1. Ba3Ga5 (space group Cmcm): DFT (r2SCAN) real part of the dielectric constant at a wavelength of 633 nm 4.1, imaginary part of the dielectric function at 633 nm 17
2. C16H16N2O2 (space group P-1): r²SCAN+rVV10 average C Bader charge 0.22 e, average H Bader charge 0.10 e, average O Bader charge -1.24 e, average N Bader charge -1.35 e